Calculated properties

derived from HSE06, and from the study of self-trapping (r2SCAN, with the carrier's self-interaction removed), with any spin-orbit correction gives Ba₃SnO₄ in Pmn2₁ a theoretical conduction band minimum relative to the small hole polaron level, with any spin-orbit correction to E_g of 1.18 eV.

derived from HSE06, and from the study of self-trapping (r2SCAN, with the carrier's self-interaction removed), with any spin-orbit correction gives BaZr(AsO₄)₂ in C2/m a theoretical conduction band minimum relative to the small hole polaron level, with any spin-orbit correction to E_g of 2.94 eV.